Computed values

Formula	Symmetry	Case	Functional	Remark	Result
fluorinated α-Al2O3(0001), with 15.3 bridging F per nm²	-	surface O atom (bonded to 4 Al; 2.1 Å below the surface's top heavy atom; one of 21 alike)	r2SCAN+rVV10	-	shortest O–Al bond length 1.84 Å; max. O-Al bond distance 2.00 Å
gaseous Ir(allyl)(CO)2	-	name: (allyl)dicarbonyliridium	r2SCAN-D4//ωB97X-D3(BJ)	not checked against measurements	ionisation energy (vertical) 8.22 eV; adiabatic ionization potential 8.17 eV; vertical first electron affinity 0.45 eV; EA_adiab 0.80 eV; vertical detachment energy (VDE) of the anion 0.98 eV
Si(110), with one H on each top Si atom	-	surface Si atom (bonded to 3 Si, and to O of the adsorbate; level with the adsorbate-free surface's top heavy atom) beside reacted acetic acid (turned into C2H5O2 (with H from the slab, on Si)), coverage 0.80 per nm²	PBEsol ΔSCF on r2SCAN+rVV10 geometries	other products may be lower	Si 2p3/2 BE (vs. E_vac of the adsorbate-free surface, one-point calibration to experiment) 104.74 eV; silicon 2p3/2 core-electron binding energy shift (ΔCEBE) from the same level in the substrate 0.72 eV
P at the Σ3 (112)[1-10] symmetric tilt grain boundary (coherent twin) in bcc Mo	-	substituting for Mo, 2.74 solute atoms per nm²	PBEsol + Landauer transport	the same calculation in r2SCAN missed its lab check on pure metals' clean boundaries; may not be converged	excess specific resistance relative to the clean boundary 0.244 fΩ m²; Sharvin-corrected specific resistance 0.892 fΩ m²; R̄ 52.5 %; ballistic Landauer conductance per unit area 0.5886 ×10¹⁵ S/m²
slab model of the orthorhombic Pca21 HfO₂ (011) surface (free-standing, 8 cation layers)	-	polar c axis, 1 O replaced by N on the positive surface and as many H⁺ adsorbed on the negative surface per 37 Å² cell	r2SCAN+rVV10	not checked against measurements	d_1,2 (cation layers numbered from the P+ surface) 1.272 Å; d_2,3 (cation layers numbered from the P+ surface) 2.001 Å; d_3,4 (cation layers numbered from the P+ surface) 1.716 Å; d_4,5 (cation layers numbered from the P+ surface) 1.824 Å; d_5,6 (cation layers numbered from the P+ surface) 1.738 Å; d_6,7 (cation layers numbered from the P+ surface) 1.861 Å
gaseous TiF4(NH3)⁻	-	doublet, anion of: amminetetrafluorotitanium	ωB97X-D3(BJ)	-	minimum Ti–F distance between central atom and ligand 1.884 Å; longest Ti–F distance from the central atom to a ligand 1.917 Å; Ti–N distance 2.366 Å; smallest F–Ti–F bond angle 97 deg; largest fluorine–titanium–fluorine bond angle 132 deg; minimum bond angle θ(F–Ti–N) 78 deg
zirconium oxide (ZrO₂)	Pca2₁	interstitial Zn atom (Znᵢ)	r2SCAN with HSE06 band edges	a lower state may be missing; the host's gap may be too narrow	charge-state transition level (2+/0) referenced to the VBM 4.12 eV; charge-state transition level (2+/0) under the CBM 1.38 eV
rutile titania	-	substitutional Al on the Ti site (AlTi), charge 0, spin 1/2, about C1 symmetry, nucleus: O with 2 Ti at 1.92 to 1.94 Å and 1 Al at 1.94 Å, 2.7 Å from the atom with the most spin	r2SCAN on HSE06 geometries	-	local spin population from Voronoi analysis 0.030 electrons
Si monovacancy on the Si termination of CsCl-type RuSi(210)	-	ideal bulk truncation, energetically most favorable termination	RPBE + transition-state theory with r2SCAN vibrations	the same calculation in r2SCAN missed its lab check on pure metals' adatoms; this ideal face wouldn't be stable in equilibrium	log10 of the surface-defect hopping diffusivity in cm²/s at 300 °C, parallel to [001] -10.4; decimal logarithm of the thickness-weighted surface mass diffusivity δD in cm³/s at 100 °C, [001] direction, in the stoichiometric crystal -26.8; decimal logarithm of the thickness-weighted surface mass diffusivity δD in cm³/s at 300 °C, [001] direction, in the stoichiometric crystal -21.0; decimal logarithm of the thickness-weighted surface mass diffusivity δD in cm³/s at 400 °C, [001] direction, in the stoichiometric crystal -19.3
reaction Ru(CH2CHCHCH2)(CO)3(g) + 1/3 (CH3)3CNH2(g) → Ru(s) + CH2CHCHCH2(g) + 5/6 CH3CCH(g) + 3/2 CO2(g) + 1/3 HCN(g)	-	-	rev-vdW-DF2	this method missed its lab check, putting depositions too far uphill	reaction energy from total electronic energies 1.72 eV; free energy of reaction, ΔGr, at 200 °C and a partial pressure of 1 bar for each gas -0.03 eV; free energy of reaction, ΔGr, at 300 °C and a partial pressure of 1 bar for each gas -0.37 eV; free energy of reaction, ΔGr, at 400 °C and a partial pressure of 1 bar for each gas -0.70 eV
the reaction CN* → C* + N* on Si-terminated hexagonal MoSi2(10-11)	-	-	harmonic transition-state theory on r2SCAN+rVV10//rev-vdW-DF2	the same calculation in rev-vdW-DF2 missed its lab check on barriers; the surface itself rearranges; a much lower path may exist	log10 of the forward rate constant in s⁻¹ at 200 °C -9.0; log10 of the forward rate constant in s⁻¹ at 300 °C -5.2; log10 of the forward rate constant in s⁻¹ at 400 °C -2.6
glassy phosphosilicate network of composition Si₃₂P₄O₇₄ with 0.125 P atoms per Si	-	one H2 molecule, at rest in the deepest energy well of a single cell, centered 2.97 Å from the closest atom of the undisturbed matrix, with a closest contact of 2.61 Å between H and O	r2SCAN+rVV10	the glass is a bond-switching model	maximum guest harmonic frequency in the frozen-host approximation 4360 cm-1; guest harm. vib. freq. (2nd highest, glass fixed) 330 cm-1; 3rd highest harmonic frequency of the guest (host atoms fixed) 300 cm-1; 4th highest harmonic normal-mode frequency of the gas species with the glass network fixed 250 cm-1; 5th highest harmonic normal-mode frequency of the gas species with the glass network fixed 230 cm-1; 6th highest harmonic normal-mode frequency of the gas species with the glass network fixed 130 cm-1